Calculated properties

1. alpha-cristobalite SiO2 (101) surface carrying 4.9 × 10¹⁴ single silanols/cm², band of the Si-O stretch of OH bonded to Si (mixed with the motion of the slab's own bonds; bend of OH bonded to Si; the higher in wavenumber of 2 such; 6 modes per cell) at the reacting site after the step O-SiMe3* + BCl3 → O-BCl2* + SiMe3Cl (earlier: SiMe3(NMe2) binds at O-H and loses NMe2 as HNMe2), 1.6 nm² surface cell: r2SCAN+rVV10 (remark: not checked against measurements; the product may have lower forms) infrared intensity (per cell, field normal to the surface) 220 km/mol